Simulation summary

| crystal | symmetry | system | method | remark | result |
|---|---|---|---|---|---|
| Pt3NiSc4Se14 | No. 166 | - | LDA | doubtful: it includes the strain energy of another functional's geometry | ΔEf -0.86 eV atom⁻¹ |
| BaPdIn | C2/m | (010) surface, 4.7 Å film | HSE06 | - | work function φ 2.97 eV |
| Rb4I7Cl | No. 38 | - | r²SCAN | - | me* 0.84 m_0 |
| TaMo2B2 | P4/mbm | (100) surface, 9.1 Å film | r²SCAN | - | surface energy 3.06 J m-2 |
| HfNbNiSi2 | C2/m | - | HSE06 | doubtful: it includes the strain energy of another functional's geometry | ΔEf -0.86 eV atom⁻¹ |
| Ni3BaP2 | No. 12 | (100) surface plane, thickness t = 19.8 Å | r2SCAN+rVV10 | - | surface energy 1.40 J m-2 |
| Sn5Ge6Si5 | No. 1 | Sn_Ge⁰ defect (site 5 of 6), 32-site supercell | HSE03 | - | calculated energy gap between occupied and unoccupied states 0.149 eV |
| Al6MnTa6 | No. 166 | Nb_Ta defect (14-fold site), on 1 of 24 sublattice sites | PBEsol | not the ground state | substitutional energy -0.18 eV |
| Cu2Au3Ge | No. 123 | Sb_Ge defect, on 1 of 4 sublattice sites | HSE06 | doubtful | DOS near EF (about ±0.4 eV) 0.297 states/eV per atom |
| Co11Ir | No. 187 | - | MACE-MPA-0 (machine-learned potential) | - | elastic constant C44 77.73 GPa; Poisson's ratio from the Hill-averaged bulk and shear moduli 0.298 |
| α-Ge3N4 | - | B_Ge defect (site 2 of 2), on 1 of 12 sublattice sites | HSE06 | doubtful: a hybrid seldom loses a moment, so this one has probably kept a false state from its start | calculated maximum gap around the Fermi energy 3.079 eV; calculated energy gap between occupied and unoccupied states 0.000 eV; total magnetic moment per cell 0.000 Bohr magnetons; maximum atom-resolved spin moment 0.216 Bohr magnetons |
| NiAuCu2Zn4 | R-3m | neutral Au vacancy, 32-atom cell | PBEsol | - | DOS near EF (about ±0.4 eV) 0.307 states/eV per atom |
| Ru6WTi3Ta2 | No. 71 | - | PBEsol | - | mean atomic volume 14.7 Å³/atom |
| GaIn2Te3 | No. 12 | (100) surface plane, thickness t = 19.2 Å | LDA | - | DOS near EF (about ±0.2 eV) 0.415 states/eV per atom |
| InAuPd2 | No. 123 | Cd_Au defect, on 1 of 8 sublattice sites | PET-OMat-S (machine-learned potential) | - | substitutional energy 0.01 eV |
| Ta2NiS6 | No. 12 | ultrathin sheet, 1 layer thick | r2SCAN+D3(BJ) | - | cleavage energy 0.42 J m-2 |